Computed values

Formula, Space group, Theory, Result
Ti2Ta, P-1, DFT (r2SCAN), Ti 3d orbital occupancy per atom 2.9; centroid of the occupied Ti 3d PDOS (E_F = 0) -1.25 eV; Ta 5d orbital occupancy per atom 4.1; centroid of the occupied Ta 5d PDOS (E_F = 0) -1.78 eV
Au2CaZn4, "P42/mnm, no. 136", DFT (r2SCAN), Au 5d orbital occupancy per atom 9.8; centroid of the occupied Au 5d PDOS (E_F = 0) -5.23 eV; Zn 3d orbital occupancy per atom 10; centroid of the occupied Zn 3d PDOS (E_F = 0) -7.72 eV
Mn2Pt3Ga, C2/m, DFT (r2SCAN), Ga 4p orbital occupancy per atom 2.5; centroid of the occupied Ga 4p PDOS (E_F = 0) -4.57 eV
Ni3S3SeV, "R3m, no. 160", DFT (r2SCAN), Ni 3d orbital occupancy per atom 8.7; centroid of the occupied Ni 3d PDOS (E_F = 0) -2.01 eV; V 3d orbital occupancy per atom 4.0; centroid of the occupied V 3d PDOS (E_F = 0) -2.78 eV; Se 4p orbital occupancy per atom 4.5; centroid of the occupied Se 4p PDOS (E_F = 0) -3.82 eV
AlAu6Ge2, "C2/m, no. 12", DFT (r2SCAN), Au 5d orbital occupancy per atom 9.7; centroid of the occupied Au 5d PDOS (E_F = 0) -4.81 eV; Al 3p orbital occupancy per atom 2.3; centroid of the occupied Al 3p PDOS (E_F = 0) -4.67 eV; Ge 4s orbital occupancy per atom 1.7; centroid of the occupied Ge 4s PDOS (E_F = 0) -8.31 eV
Ge2Rh5Y2Zn, "P4/mbm, no. 127", DFT (r2SCAN), Ge 4s orbital occupancy per atom 1.3; centroid of the occupied Ge 4s PDOS (E_F = 0) -10.10 eV; Ge 4p orbital occupancy per atom 2.8; centroid of the occupied Ge 4p PDOS (E_F = 0) -4.33 eV
Ho5Ni2Sb, I4/mcm, DFT (r2SCAN), Ho 5d orbital occupancy per atom 2.2; centroid of the occupied Ho 5d PDOS (E_F = 0) -1.83 eV; Ni 3d orbital occupancy per atom 8.8; centroid of the occupied Ni 3d PDOS (E_F = 0) -1.99 eV; Sb 5s orbital occupancy per atom 1.5; centroid of the occupied Sb 5s PDOS (E_F = 0) -9.97 eV
MgNi3Sn3, "R-3, no. 148", DFT (r2SCAN), Ni 3d orbital occupancy per atom 9.0; centroid of the occupied Ni 3d PDOS (E_F = 0) -1.90 eV; Sn 5s orbital occupancy per atom 1.5; centroid of the occupied Sn 5s PDOS (E_F = 0) -7.93 eV; Sn 5p orbital occupancy per atom 2.9; centroid of the occupied Sn 5p PDOS (E_F = 0) -3.59 eV
As7Pd12Y2, "P-3, no. 147", DFT (r2SCAN), As 4p orbital occupancy per atom 3.6; centroid of the occupied As 4p PDOS (E_F = 0) -4.54 eV
BiCrO3, "Pnma, no. 62", r2SCAN+U, O 2p orbital occupancy per atom 5.0; VBM-referenced center of mass of the occupied O 2p partial DOS -3.58 eV
C13H16N2O4, P-1, r2SCAN+rVV10, N 2p orbital occupancy per atom 3.5; VBM-referenced center of mass of the occupied N 2p partial DOS -4.27 eV
NiWO(PO4)2, Pnma, r2SCAN+U, Ni 3d orbital occupancy per atom 8.2; VBM-referenced center of mass of the occupied Ni 3d partial DOS -2.67 eV; W 5d orbital occupancy per atom 3.0; VBM-referenced center of mass of the occupied W 5d partial DOS -5.62 eV; P 3p orbital occupancy per atom 1.0; VBM-referenced center of mass of the occupied P 3p partial DOS -5.93 eV
Co7Ni2Ir, C2/m, DFT (r2SCAN), Co 3d orbital occupancy per atom 7.7; centroid of the occupied Co 3d PDOS (E_F = 0) -2.94 eV; Ni 3d orbital occupancy per atom 8.8; centroid of the occupied Ni 3d PDOS (E_F = 0) -2.41 eV; Ir 5d orbital occupancy per atom 8.1; centroid of the occupied Ir 5d PDOS (E_F = 0) -3.77 eV
Ba2CeCo2O6, C2/m, r2SCAN+U, Co 3d orbital occupancy per atom 7.2; VBM-referenced center of mass of the occupied Co 3d partial DOS -3.24 eV; O 2p orbital occupancy per atom 5.1; VBM-referenced center of mass of the occupied O 2p partial DOS -2.62 eV
AuCsORb2, "P4/mmm, no. 123", r2SCAN+rVV10, Cs 5p orbital occupancy per atom 5.9; centroid of the occupied Cs 5p PDOS (E_F = 0) -9.41 eV; Rb 4p orbital occupancy per atom 6.0; centroid of the occupied Rb 4p PDOS (E_F = 0) -12.01 eV; Au 5d orbital occupancy per atom 9.9; centroid of the occupied Au 5d PDOS (E_F = 0) -3.96 eV
Ti3Cu3O, Fd-3m, DFT (r2SCAN), Ti 3d orbital occupancy per atom 2.9; centroid of the occupied Ti 3d PDOS (E_F = 0) -1.92 eV; Cu 3d orbital occupancy per atom 9.7; centroid of the occupied Cu 3d PDOS (E_F = 0) -3.36 eV; O 2p orbital occupancy per atom 4.9; centroid of the occupied O 2p PDOS (E_F = 0) -7.73 eV
CuGe3Sr2, "Fmmm, no. 69", DFT (r2SCAN), Cu 3d orbital occupancy per atom 9.8; centroid of the occupied Cu 3d PDOS (E_F = 0) -3.26 eV; Ge 4s orbital occupancy per atom 1.5; centroid of the occupied Ge 4s PDOS (E_F = 0) -8.75 eV; Ge 4p orbital occupancy per atom 3.4; centroid of the occupied Ge 4p PDOS (E_F = 0) -2.63 eV
CuLi2Sb, "F-43m, no. 216", DFT (r2SCAN), Cu 3d orbital occupancy per atom 9.8; VBM-referenced center of mass of the occupied Cu 3d partial DOS -3.58 eV; Sb 5s orbital occupancy per atom 1.6; VBM-referenced center of mass of the occupied Sb 5s partial DOS -10.46 eV; Sb 5p orbital occupancy per atom 4.6; VBM-referenced center of mass of the occupied Sb 5p partial DOS -3.70 eV
Ag3GaIn2, "Cmcm, no. 63", DFT (r2SCAN), Ag 4d orbital occupancy per atom 9.8; centroid of the occupied Ag 4d PDOS (E_F = 0) -5.24 eV; In 5s orbital occupancy per atom 1.3; centroid of the occupied In 5s PDOS (E_F = 0) -5.34 eV; In 5p orbital occupancy per atom 2.1; centroid of the occupied In 5p PDOS (E_F = 0) -3.30 eV
AgNb3, "Cmmm, no. 65", DFT (r2SCAN), Nb 4d orbital occupancy per atom 4.3; centroid of the occupied Nb 4d PDOS (E_F = 0) -1.82 eV; Ag 4d orbital occupancy per atom 9.7; centroid of the occupied Ag 4d PDOS (E_F = 0) -5.20 eV
GeO2, "Ama2, no. 40", DFT (r2SCAN), Ge 4s orbital occupancy per atom 0.5; VBM-referenced center of mass of the occupied Ge 4s partial DOS -7.05 eV; Ge 4p orbital occupancy per atom 0.9; VBM-referenced center of mass of the occupied Ge 4p partial DOS -3.56 eV; O 2p orbital occupancy per atom 5.0; VBM-referenced center of mass of the occupied O 2p partial DOS -1.74 eV
Cs3F9LaNa2, "P-3m1, no. 164", DFT (r2SCAN), Cs 5p orbital occupancy per atom 5.9; centroid of the occupied Cs 5p PDOS (E_F = 0) -4.59 eV; La 5d orbital occupancy per atom 1.0; centroid of the occupied La 5d PDOS (E_F = 0) -1.52 eV; La 4f orbital occupancy per atom 0.2; centroid of the occupied La 4f PDOS (E_F = 0) -0.66 eV
ordered ZrPdAgIn0.5Al0.5, "P-4m2, no. 115", DFT (r2SCAN), In 5s orbital occupancy per atom 1.2; centroid of the occupied In 5s PDOS (E_F = 0) -6.35 eV; In 5p orbital occupancy per atom 2.6; centroid of the occupied In 5p PDOS (E_F = 0) -2.84 eV; Al 3p orbital occupancy per atom 2.6; centroid of the occupied Al 3p PDOS (E_F = 0) -2.90 eV
MoSiTi, "Pnma, no. 62", DFT (r2SCAN), Ti 3d orbital occupancy per atom 2.9; centroid of the occupied Ti 3d PDOS (E_F = 0) -2.03 eV; Mo 4d orbital occupancy per atom 5.4; centroid of the occupied Mo 4d PDOS (E_F = 0) -2.80 eV; Si 3p orbital occupancy per atom 3.0; centroid of the occupied Si 3p PDOS (E_F = 0) -3.67 eV
La3Pt5Si, "Imma, no. 74", DFT (r2SCAN), La 5d orbital occupancy per atom 2.1; centroid of the occupied La 5d PDOS (E_F = 0) -2.94 eV; La 4f orbital occupancy per atom 0.2; centroid of the occupied La 4f PDOS (E_F = 0) -2.43 eV; Pt 5d orbital occupancy per atom 9.0; centroid of the occupied Pt 5d PDOS (E_F = 0) -3.24 eV
La4ThP5, I4/m, r2SCAN+rVV10, La 5d orbital occupancy per atom 2.0; La 4f orbital occupancy per atom 0.2; centroid of the occupied La 4f PDOS (E_F = 0) -2.00 eV; Th 6d orbital occupancy per atom 2.5; Th 5f orbital occupancy per atom 0.5; centroid of the occupied Th 5f PDOS (E_F = 0) -1.95 eV
Co2Hf3In3, "P-62m, no. 189", DFT (r2SCAN), In 5p orbital occupancy per atom 2.3; centroid of the occupied In 5p PDOS (E_F = 0) -3.13 eV
Ga4Ir3Pd, "P4/mmm, no. 123", DFT (r2SCAN), Ir 5d orbital occupancy per atom 8.1; centroid of the occupied Ir 5d PDOS (E_F = 0) -3.53 eV; Pd 4d orbital occupancy per atom 9.3; centroid of the occupied Pd 4d PDOS (E_F = 0) -4.12 eV; Ga 4s orbital occupancy per atom 1.0; centroid of the occupied Ga 4s PDOS (E_F = 0) -8.49 eV
Al3PtU2, "P63/mmc, no. 194", DFT (r2SCAN), U 6d orbital occupancy per atom 3.0; centroid of the occupied U 6d PDOS (E_F = 0) -2.57 eV; U 5f orbital occupancy per atom 2.9; centroid of the occupied U 5f PDOS (E_F = 0) -0.74 eV; Pt 5d orbital occupancy per atom 8.9; centroid of the occupied Pt 5d PDOS (E_F = 0) -4.00 eV
CaSn5Sr2, "Cmcm, no. 63", DFT (r2SCAN), Sn 5s orbital occupancy per atom 1.6; centroid of the occupied Sn 5s PDOS (E_F = 0) -7.10 eV; Sn 5p orbital occupancy per atom 3.1; centroid of the occupied Sn 5p PDOS (E_F = 0) -2.41 eV
C18H4F4N4S4, "P-1, no. 2", r2SCAN+rVV10, S 3p orbital occupancy per atom 3.7; VBM-referenced center of mass of the occupied S 3p partial DOS -4.82 eV; F 2p orbital occupancy per atom 5.0; VBM-referenced center of mass of the occupied F 2p partial DOS -7.24 eV
GaGe2Nb5, "I4/mcm, no. 140", DFT (r2SCAN), Ge 4s orbital occupancy per atom 1.2; centroid of the occupied Ge 4s PDOS (E_F = 0) -9.76 eV; Ge 4p orbital occupancy per atom 2.8; centroid of the occupied Ge 4p PDOS (E_F = 0) -3.85 eV